Computed values

Cd4S3Te [P-4m2], neutral Te vacancy, 32-atom cell, from the pure elements
functional: PBEsol
formation energy: 2.37 eV

NaCaLuH6 [P-6], neutral sodium on the calcium site, 54-atom supercell, referenced to the pure elements
functional: optB88-vdW
remark: doubtful: it includes the strain energy of another functional's geometry
formation energy: 3.73 eV